| crystal | system | method | remark | result |
|---|---|---|---|---|
| gas-phase protolysis MgCp2 + N2H4 → Mg(NH2NH)Cp + CpH | - | r2SCAN-D4//ωB97X-D3(BJ) | the same calculation in ωB97M-V missed its lab check on activation energies; the saddle lies below the separated products | enthalpy of activation at 298 K (singlet pathway, from separated reactants) 49.5 kJ/mol |
| gas-phase reaction MoH2Cp2 + Si(OH)(CH3)(OSiH3)2 → MoH(OSi(CH3)(OSiH3)2)Cp2 + H2 | second reactant: a molecular model of a silanol beside a methyl; surface modeled: a low-k organosilicate | PW6B95-D3(BJ)//ωB97X-D3(BJ) | not checked against measurements | enthalpy of activation at 298 K (singlet pathway, from separated reactants) 152.3 kJ/mol |
| the gas-phase ligand exchange TaHF4 + SiH4 → TaH2F3 + SiH3F | - | PBE0-D3(BJ)//ωB97X-D3(BJ) | not checked against measurements | enthalpy of activation at 298 K (singlet pathway, from separated reactants) 77.6 kJ/mol |
| oxidative addition reaction RhCl3 + HBr → RhHBrCl3 in the gas phase | - | r2SCAN-D4//ωB97X-D3(BJ) | the same calculation in ωB97M-V missed its lab check on activation energies; a ground state's spin is unsure | TS enthalpy relative to isolated reactants (triplet surface, T = 298 K) 26.6 kJ/mol |
| vapor-phase ligand metathesis of MoO2F2 with SiH2I2 giving MoO2FI and SiH2FI | - | PBE0-D3(BJ)//ωB97X-D3(BJ) | not checked against measurements | enthalpy of activation at 298 K (singlet pathway, from separated reactants) 38.2 kJ/mol |
| gas-phase addition Mo((CH3)3CN)2Cl2 + N2H4 → Mo((CH3)3CNH)((CH3)3CN)(NH2NH)Cl2 | - | ωB97M-V//ωB97X-D3(BJ) (ωB97X-V for some structures) | not checked against measurements | enthalpy of activation at 298 K (singlet pathway, from separated reactants) 55.5 kJ/mol |
| the gas-phase ligand exchange SiH2I2 + SiF4 → SiHFI2 + SiHF3 | - | ωB97M-V//ωB97X-D3(BJ) | not checked against measurements | enthalpy of activation at 298 K (singlet pathway, from separated reactants) 171.2 kJ/mol |
| the gas-phase ligand exchange WH(CH3)5 + AlH3 → WH2(CH3)4 + AlH2(CH3) | - | CCSD(T)//ωB97X-D3(BJ) | not checked against measurements; the saddle lies below the separated products; its basis overbinds saddles with such heavy atoms, so the barrier is probably too low | enthalpy of activation at 298 K (singlet pathway, from separated reactants) -126.9 kJ/mol |
| the gas-phase silylation Co(Me-amd)2 + SiH4 → Co(Me-amd)(SiH3) + HMe-amd | HMe-amd: N,N'-dimethylacetamidine, Me-amd: N,N'-dimethylacetamidinate | ωB97M-V//ωB97X-D3(BJ) | not checked against measurements; the saddle lies below the separated products | quartet-path enthalpy barrier at 298 K measured from the separated reactants 91.5 kJ/mol |
| gas-phase reaction Al(N(CH3)2)3 + PH3 → Al(N(CH3)2)2(PH2) + HN(CH3)2 | - | PW6B95-D3(BJ)//ωB97X-D3(BJ) | the same calculation in ωB97M-V missed its lab check on activation energies | enthalpy of activation at 298 K (singlet pathway, from separated reactants) 59.5 kJ/mol |
| vapor-phase ligand metathesis of Pt(CH3)2(CO)2 with SiCl(CH3)3 giving Pt(CH3)Cl(CO)2 and Si(CH3)4 | - | PW6B95-D3(BJ)//ωB97X-D3(BJ) | not checked against measurements | enthalpy of activation at 298 K (singlet pathway, from separated reactants) 197.4 kJ/mol |
| gas-phase protolysis Ni(CH2CHCH2)Cp + H2O2 → Ni(OOH)Cp + CH3CHCH2 | - | r2SCAN-D4//ωB97X-D3(BJ) | the same calculation in ωB97M-V missed its lab check on activation energies | TS enthalpy relative to isolated reactants (triplet surface, T = 298 K) 68.5 kJ/mol |